formula; symmetry; case; theory; remark; result
single F adatom on a WS2 monolayer; -; -; rev-vdW-DF2; the same calculation in r2SCAN+rVV10 missed its lab check on barriers; hopping diffusion barrier in the easiest direction 0.364 eV
dissociative ionization of gas-phase TiCl3(Me-amd) with the charge on the TiCl3 fragment, e⁻ + TiCl3(Me-amd) → TiCl3⁺ + Me-amd + 2 e⁻; -; Me-amd: N,N'-dimethylacetamidinato; PBE0-D3(BJ)//ωB97X-D3(BJ); not checked against measurements; thermochemical threshold energy at 0 K 12.44 eV
GaP; F-43m, #216; P primary knock-on atom (PKA), bonded to 4 Ga, 144-atom cell at 0 K, kicked along [0.32 -0.48 1], 26° from pointing at a bonded neighbour, on a line that passes 1.0 Å from the Ga atom 2.1 Å ahead, one trajectory after a recoil of 39.1 eV; HSE06 on r2SCAN geometries; "not checked against measurements; may be off, as a trajectory didn't conserve energy well"; potential energy over the perfect crystal's (at the trajectory's highest frame) 28.67 eV
4H-SiC; P6_3mc, #186; S–P defect pair (S_C–P_Si), 4H polytype, charge +1, Cs symmetry, local vibrational mode: the 3rd highest of 3, mostly of atoms other than the defect's P, in a phonon gap; PBEsol at r2SCAN's lattice; its lab check passed, but had no case like this; harmonic wavenumber 674 cm-1
superlattice of alternating rutile TiO2 and SiO2 layers in the (101) orientation; -; 3 and 1 cation planes in turn, stress-free, space group P21/c, the ideal rutile cell's axes, single domain at 0 K and fixed strain; GGA-PBEsol; "the same calculation in r2SCAN+rVV10 missed its lab check; undoped rutile TiO2 comes out much too soft"; "mean static permittivity 124; static permittivity normal to the layers 98.6; static permittivity along a 117; static permittivity along b 149; static permittivity along c 107"
initially unpassivated gold (100) surface with iodine adsorbed to an areal density of 5.9 atoms/nm²; -; reaction HI(g) → I(surface) + 1/2 H2(g), 1.34 nm² cell; rev-vdW-DF2//r2SCAN+rVV10; r2SCAN+rVV10 missed its lab check; mean reaction energy (from zero up to this coverage) -1.20 eV
zinc-blende GaAs; F-43m; Pd on Ga's site, net spin 3 μB at charge 0 and 2 μB at charge -1; r²SCAN; "the spin is unsure; from an extrapolated curve; such barriers missed their lab check, and real ones can be far lower"; "classical capture barrier from the configuration-coordinate curves (electron capture at charge 0) 0.32 eV; classical capture barrier from the configuration-coordinate curves (hole capture at charge -1) 0.23 eV"
reaction AlH(CH3)2* → AlH(CH3)* + CH3* on Al-terminated RuAl(100) precovered with 1.9 PF3 per nm²; -; 1.07 nm² cell; RPBE//rev-vdW-DF2; "this method puts whole depositions too far uphill; it may split as it lands"; reaction energy (each species adsorbed separately) 0.30 eV
zinc-blende AlP; -; Ru substituting for Al, charge +1, no free-carrier scattering, 1e20 defects/cm³; PBEsol (partly with r2SCAN force constants) + T-matrix and Boltzmann transport; "the same calculation in r2SCAN missed its lab check on dopants that give free carriers; the defect's scattering is probably a little low"; "mean phonon-defect scattering rate from the force-constant change alone (1 THz) 0.011 ns⁻¹; mean phonon-defect scattering rate from the force-constant change alone (1.5 THz) 0.083 ns⁻¹; mean phonon-defect scattering rate from the force-constant change alone (2 THz) 0.56 ns⁻¹; mean phonon-defect scattering rate from the force-constant change alone (3 THz) 12 ns⁻¹; mean phonon-defect scattering rate from the force-constant change alone (4 THz) 30 ns⁻¹; mean phonon-defect scattering rate from the force-constant change alone (6 THz) 38 ns⁻¹"
wurtzite Zn0.67Mg0.33O doped with Sc (4.17% of cation sites), charge-compensated by cation vacancies (2.08% of cation sites); -; stress-free, one quasi-random Zn29Mg16Sc2O48 cell, uniform polarization reversal through the layered hexagonal structure; LDA; "the same calculation in r2SCAN+rVV10 missed its lab check; real films switch at far lower fields"; "intrinsic coercive field from the path's steepest slope (forward) 8.0 MV/cm; intrinsic coercive field from the path's steepest slope (backward) 6.1 MV/cm"
amorphous In-Ga-Zn oxide (In:Ga:Zn = 1:1:2); -; "Zn atom (bonded to 4 O; 2.99 Å from the defect) at interstitial H (charge -1; as a hydroxyl; nearest metals Zn at 2.2 Å, In at 2.4 Å, Zn at 2.4 Å, Zn at 2.7 Å and Zn at 3.0 Å)"; r²SCAN; "not checked against measurements; a learned potential made the glass; it may ionize in a larger cell; metals trap two of the electrons, and in HSE06 such forms are almost never as stable as charge +1; without the cell's charged background, about 0.2 eV higher per unit of positive charge; with the core hole its sign may differ"; "initial-state Zn 1s binding-energy shift (relative to its element's mean in the defect-free film) 0.30 eV; initial-state Zn 1s binding-energy shift (relative to the same atom without the defect) 0.10 eV"
amorphous 1:1:4 indium-gallium-zinc oxide; -; "Zn atom (bonded to 4 O; 3.38 Å from the defect) at an O vacancy with one H 2.1 Å away (charge -1; as H on metal; the missing O was bonded to 1 Ga and 2 Zn; the metals nearest to the vacant site are Ga at 1.5 Å, Zn at 1.6 Å, Zn at 1.9 Å, Ga at 3.3 Å and Zn at 3.4 Å)"; LAK on r2SCAN geometries; "such values missed their lab check; a learned potential made the glass; it may ionize in a larger cell; metals trap two of the electrons, and in HSE06 such forms are almost never as stable as charge +1"; quadrupole coupling C_Q of ⁶⁷Zn -19.9 MHz
NiAl(110) (clean surface); -; "C atom (in a molecule with no bond to the surface; bonded to 3 H and N; C-N 1.44 Å; one of 8 alike) of intact adsorbed Ta(NMe2)5, coverage 1.08 per nm²"; r2SCAN ΔSCF on r2SCAN+rVV10 geometries; not checked against measurements; "core-level C 1s binding-energy shift (relative to C bonded to 3 H and N in gaseous Ta(NMe2)5, after adding the adsorbate-free surface's work function) -1.10 eV; initial-state part of the C 1s shift (relative to C bonded to 3 H and N in gaseous Ta(NMe2)5, after adding the adsorbate-free surface's work function) 0.50 eV; final-state (screening) part of the C 1s shift (relative to C bonded to 3 H and N in gaseous Ta(NMe2)5, after adding the adsorbate-free surface's work function) -1.60 eV"
ZB InAs; -; La substituting for In, neutral; r2SCAN + T-matrix; "not checked against measurements; the host's gap nearly or wholly closes in this functional"; lowest resonant phonon-scattering frequency (sharp or broad, from the scattering phase shifts) 0.98 THz
gaseous Mn(SiH3)(CO)3; -; name: tricarbonyl(silyl)manganese; ωB97M-V//ωB97X-D3(BJ); "not checked against measurements; a ground state's spin is unsure"; adiabatic ionization energy 6.88 eV
gaseous Mg(NHMe)(NEtMe)⁺; -; doublet, cation of: (ethylmethylamido)(methylamido)magnesium; ωB97X-D3(BJ); -; "Hirshfeld charge on the Mg atom 0.75 e; Hirshfeld charge on the methylamido ligand -0.27 e; Hirshfeld charge on the ethylmethylamido ligand 0.52 e; Hirshfeld spin population on the Mg atom 0.03; Hirshfeld spin population on the methylamido ligand 0.01; Hirshfeld spin population on the ethylmethylamido ligand 0.96"
amorphous In-Zn oxide (In:Zn = 1:2); -; "O atom (neighbours Zn at 1.98 Å (which has 4 O), Zn at 1.99 Å (4 O), Zn at 2.00 Å (4 O), In at 2.08 Å (5 O); 2.38 Å from the defect) at an O vacancy (charge +2; the missing O was bonded to 2 In and 2 Zn; nearest metals In at 2.4 Å, Zn at 2.5 Å, Zn at 2.7 Å, In at 2.8 Å and Zn at 2.9 Å), 1 eV broadening, energy scale calibrated to ZnO's measured peak"; LAK with a full core hole on r2SCAN geometries; "not checked against measurements; a learned potential made the glass; includes a lasting rearrangement of the glass"; "peak cross-section of the O K-edge absorption (1st of 5 peaks) 0.80 Mb; peak cross-section of the O K-edge absorption (2nd of 5 peaks) 0.78 Mb; peak cross-section of the O K-edge absorption (3rd of 5 peaks) 0.74 Mb; peak cross-section of the O K-edge absorption (4th of 5 peaks) 0.42 Mb; peak cross-section of the O K-edge absorption (5th of 5 peaks) 0.51 Mb"
amorphous In-Zn oxide (In:Zn = 2:1); -; "O atom (of a hydroxyl; neighbours Zn at 2.03 Å (which has 5 O), Zn at 2.05 Å (4 O), Zn at 2.18 Å (6 O); H at 0.971 Å; 0.97 Å from the defect) at interstitial H (charge -1; as a hydroxyl; nearest metals Zn at 2.4 Å, Zn at 2.5 Å, Zn at 2.5 Å, Zn at 2.6 Å and In at 3.0 Å)"; r2SCAN ΔSCF; "a learned potential made the glass; it may ionize in a larger cell; metals trap two of the electrons, and in HSE06 such forms are almost never as stable as charge +1; without the cell's charged background, about 0.2 eV higher per unit of positive charge"; core-level O 1s binding-energy shift (relative to its element's mean in the defect-free film) 0.80 eV
amorphous Ga-Zn oxide (Ga:Zn = 1:1); -; "O atom (bonded to 1 Ga and 2 Zn; 3.44 Å from the defect) at interstitial H (charge -1; as H on metal; nearest metals Zn at 1.6 Å, Zn at 1.6 Å, Ga at 2.7 Å, Ga at 3.0 Å and Ga at 3.4 Å)"; LAK on r2SCAN geometries; "such values missed their lab check; a learned potential made the glass; usually not the lowest form at this charge; includes a lasting rearrangement of the glass"; quadrupole coupling C_Q of ¹⁷O 4.95 MHz
amorphous InGaZnO4 surface carrying 6.9 × 10¹⁴ OH/cm²; -; band of the O-H stretch of hydrogen-bonded OH bonded to Al and In (one mode per cell) at the reacting site before the step O-H* + O-AlCl2* → (O)2AlCl* + HCl (earlier: AlCl3 monomer binds at O-H and loses Cl as HCl), 1.2 nm² cell; r2SCAN+rVV10; "such values missed their lab check in r2SCAN+rVV10; one small patch, and a learned potential made the glass; other bonds also changed, which the equation doesn't show"; "harmonic wavenumber 3058 cm-1; harmonic wavenumber with D in place of H 2230 cm-1"
2H-AlN; -; Fe in an interstitial position, charge +3, 1 unpaired electron, no free-carrier scattering, 1e20 defects/cm³; r2SCAN + T-matrix and Boltzmann transport; "this method missed its lab check on dopants that give free carriers; the defect's scattering is probably a little low; leaves out scattering by the defect's spin or reorientation"; "lattice thermal conductivity at 300 K (perpendicular to c) 158 W/(m K); lattice thermal conductivity at 300 K (along c) 144 W/(m K)"
Al7BN8; Cm, #8; Fe substituting for Al, an ordered alloy, on the 4b site with 4 N neighbours at a mean 1.90 Å; DD-RSH-CAM; this method missed its lab check on levels; "zero phonon line (hole capture at charge -1) 3.75 eV; relaxation energy (hole capture at charge -1) 0.77 eV; mean phonon energy (hole capture at charge -1) 89 meV; lower bound on the Huang Rhys factor (hole capture at charge -1) 8.6; classical barrier to nonradiative capture (hole capture at charge -1) 2.90 eV; emission peak if radiative (hole capture at charge -1) 2.99 eV"
amorphous 2:3:1 indium-gallium-zinc oxide; -; "Ga atom (with a share of the trapped electrons; neighbours O at 1.87, 1.91 and 1.94 Å; nearest metal Ga at 2.39 Å; 4.64 Å from the defect) at interstitial H (charge -1; as a hydroxyl; nearest metals Ga at 2.3 Å, Zn at 2.5 Å, In at 2.6 Å, Ga at 3.1 Å and In at 3.1 Å)"; LAK on r2SCAN geometries; "such values missed their lab check; a learned potential made the glass; metals trap two of the electrons, and in HSE06 such forms are almost never as stable as charge +1; includes a lasting rearrangement of the glass"; "quadrupole coupling C_Q of ⁷¹Ga -28.5 MHz; field-gradient asymmetry η 0.45"
second transition state in the aqueous oxidation of the Si-As bond of SiF3-AsH2 (a cluster model of arsenic-doped silicon) by HO2⁻; -; "3 further explicit waters, etchant at 1 mol/L, multistep oxidation; at this point: As-O forms, Si-As breaks, O-O breaks and H transfer"; ωB97M-V/SMD//B3LYP-D4; -; "Si-As Wiberg bond order (bond to the leaving group) 0.59; intrinsic atomic orbital charge on the central Si 1.84 e; intrinsic atomic orbital charge on the leaving As -0.17 e"
elementary step SiH2Cl2* → SiH2Cl* + Cl* on tetragonal WSi2(112) (Si termination) with N(CH3)2 pre-adsorbed at 4.0 per nm²; -; 1.24 nm² cell; r2SCAN+rVV10//rev-vdW-DF2; not checked against measurements; reaction energy (each species adsorbed separately) -0.83 eV
IrAl; Pm-3m, #221; vacancy-assisted Sn migration, on Al's site, paired with a vacancy of Al; r²SCAN; -; "Bader charge of Sn (at the transition state) 1.02 e; magnetic moment of Sn (at the transition state) 0 μB; relaxation volume (at the transition state) 8.7 Å³; shortest Sn-Ir distance (at the transition state) 2.63 Å; shortest Sn-Al distance (at the transition state) 2.88 Å"
an extra Sn atom in organosilicate glass (SiCOH) with one methyl group to each Si; -; charge 0, mean over cells; PBEsol on r2SCAN geometries; "not checked against measurements; the glass is a bond-switching model; a lower path may be missing"; barrier to migrate 10 Å from its lowest site 1.97 eV
rhombohedral LaAlO3; R-3c; F on O's site next to Sr on La's site, in its lowest form at each charge; DD-r2SCAN; "rough, as the host's stress is far from linear; depends on the cell's size; not checked against measurements"; "relaxation volume (charge +1, Fermi level at the valence band top) 1.3 Å³; relaxation volume (charge +1, Fermi level at the conduction band bottom) -0.1 Å³"
alpha-Al2O3; R-3c, #167; H–Y defect pair (H_i–Y_Al), charge 0, spin 1/2, about C1 symmetry, nucleus: O with 3 Al at 1.87 to 1.94 Å, 1 H at 2.03 Å and 1 Y at 2.29 Å, 2.03 Å from the atom with the most spin; r2SCAN on HSE06 geometries; this charge is never the stable one; "quadrupole coupling eQVzz/h of ¹⁷O 2.81 MHz; net spin on the atom (in its Voronoi cell) 0.067 electrons"
c-Si; -; Si–Bi defect pair (Si_i–Bi_Si), charge 0, spin 1/2, about Cs symmetry, nucleus: Si with 4 Si at 2.35 to 2.43 Å, 3.24 Å from the atom with the most spin, mean of 2 alike; PBEsol on HSE06 geometries; -; net spin on the atom (in its Voronoi cell) 0.028 electrons
ordered In0.5Al0.5P; P-4m2, #115; Mo substituting for Al; DD-RSH-CAM; -; emission width at 300 K (electron capture at charge +1) 0.30 eV
CH3CH(CH3)N* dissociating to CH3C(CH3)N* + H* on Al/Cu-terminated η2-CuAl(001) (b < c < a); -; -; rev-vdW-DF2; not checked against measurements; reaction energy (each species adsorbed separately) -0.22 eV